Calculated properties

formula, symmetry, theory, remark, result
tetragonal WMnPt4, P4/mmm, r2SCAN meta-GGA, -, magnitude of the Mn spin magnetic moment with spin-orbit coupling 3.93 μB
Sr2Al3O6F, P-1, r2SCAN meta-GGA, -, elastic constant C45 3.9 GPa; elastic constant C46 -0.4 GPa; elastic constant C56 0.1 GPa
tetragonal Ti4Mo, I4/m, r2SCAN meta-GGA, -, Ti 3d projected DOS at the Fermi level (states/eV per Ti atom) 1.31; Mo 4d projected DOS at the Fermi level (states/eV per Mo atom) 0.50
Sr3La3MgTe8, R-3m, r2SCAN+rVV10, -, average Bader charge of Sr 1.46 e; average Bader charge of La 1.70 e; average Bader charge of Mg 1.65 e; average Bader charge of Te -1.39 e
monoclinic ordered TiTe1.5Se0.5, Pm, r2SCAN+rVV10, -, elastic constant C44 14.4 GPa; elastic constant C55 12.8 GPa; elastic constant C66 34.6 GPa; elastic constant C15 -4.4 GPa; elastic constant C25 4.6 GPa; elastic constant C35 -0.2 GPa
rhombohedral Ba7Ru4O15Br2, R-3m, r2SCAN meta-GGA, -, incompressibility 63 GPa
orthorhombic Rb3Y2(BO3)3, Pna2_1, r2SCAN shifted to the HSE06 gap, -, long-wavelength refractive index 1.66; optical dielectric constant 2.77; refractive index at 589 nm 1.68; optical birefringence (λ → ∞) 0.026; Δn at 589 nm 0.027; Abbe no. 58
orthorhombic V5W6Mo, Immm, r2SCAN meta-GGA, -, DOS(EF) (with SOC) 0.57 per eV per atom
tetragonal Mn2CoInN, P4/mmm, r2SCAN meta-GGA, -, In 5p orbital occupancy per atom 2.6; occupied In 5p band center relative to the Fermi level -3.34 eV; N 2p orbital occupancy per atom 4.3; occupied N 2p band center relative to the Fermi level -5.88 eV
orthorhombic CuMnHfS4, Imma, r2SCAN meta-GGA, -, elastic constant C11 158 GPa; elastic constant C12 48.5 GPa; elastic constant C13 60.9 GPa; elastic constant C22 133 GPa; elastic constant C23 66.7 GPa; elastic constant C33 98.3 GPa
tetragonal Al2IrO6, P4_2/mnm, r2SCAN meta-GGA, -, highest spin moment in any atom-centred sphere 0.34 μB; stabilization energy of the best altermagnetic state over the best competing magnetic state -32 meV per magnetic atom
trigonal Y3Se2S, P-3m1, r2SCAN meta-GGA, -, color coordinate L* 83; colour parameter a* 1; yellowness (b*) 40; metric chroma C*ab 40
monoclinic C19H13Br2N3O2, C2/c, r2SCAN+rVV10, -, C 2p orbital occupancy per atom 2.7; barycentre of the filled part of the C 2p band referenced to the valence band edge Ev -5.18 eV; H 1s orbital occupancy per atom 0.7; barycentre of the filled part of the H 1s band referenced to the valence band edge Ev -6.33 eV; O 2p orbital occupancy per atom 4.7; barycentre of the filled part of the O 2p band referenced to the valence band edge Ev -3.34 eV
tetragonal CuFeCl4, P-42c, r2SCAN+U+rVV10, -, highest spin moment in any atom-centred sphere 3.83 μB; stabilization energy of the best altermagnetic state over the best competing magnetic state -1.7 meV per magnetic atom
cubic Ta2VW, Fm-3m, r2SCAN meta-GGA, -, R at λ = 450 nm 49 %; R at λ = 550 nm 49 %; R at λ = 633 nm 49 %; R at λ = 650 nm 50 %
triclinic CsC4O3N2H4I, P-1, r2SCAN + spin-orbit coupling, -, VB spin splitting 0.00 meV; VB spin-splitting coefficient α 0.00 eV Å; spin-orbit-induced spin splitting in the conduction band 0.00 meV; spin-splitting strength α in the conduction band 0.00 eV Å
CsMgTiBr6, C2, r2SCAN+U+rVV10, -, n-type DOS effective mass 7.9 m₀; conduction-band effective DOS at 300 K 5.6e+20 cm^-3; energy offset of the next same-spin conduction band 0.05 eV; E_CBM(opposite spin) − E_CBM 0.67 eV; mh 8.1 m₀; hole DOS mass mdh 7.2 m₀
tetragonal V2NiRh, P4/mmm, r2SCAN meta-GGA, -, interband imaginary permittivity ε″ at 3 eV 22; interband imaginary permittivity ε″ at 5 eV 8.5
monoclinic Mg8CuGa2, C2/m, r2SCAN meta-GGA, -, ε1 at 633 nm -23; ε″(633 nm) 31
orthorhombic BaPtIn2, Cmcm, r2SCAN meta-GGA, -, unscreened intraband plasma energy 3.78 eV; minimum unscreened ħω_p over polarizations 3.48 eV; lowest plasmon energy 10.33 eV; −Re(ε)/Im(ε) at a wavelength of 633 nm 0.18; solar absorptance of an opaque sample 43 %; visible transmittance T_vis at a film thickness of 10 nm 30 %
Rb3LaO3, Imma, r2SCAN meta-GGA, -, effective hole mass parallel to a 1.7 m₀; b-axis hole effective mass 2.9 m₀
triclinic K9Eu3Si12O32F2, P-1, r2SCAN meta-GGA, -, effective hole mass parallel to a 32 m₀
trigonal KTb(SeO4)2, P-3, r2SCAN shifted to the HSE06 gap, 4f levels left out, direct absorption onset at α = 1 μm⁻¹ 6.58 eV; theoretical absorption edge offset above Eg 0.53 eV; direct absorption onset at α = 10 μm⁻¹ 7.08 eV; direct optical absorption coefficient α at λ = 589 nm 0.00 per μm; ideal PCE at 0.5 μm absorber thickness (direct transitions only) 0.0 %
monoclinic VO2, P2_1/c, HSE06 hybrid DFT, -, largest absolute integrated magnetization in any V atomic sphere 0.81 μB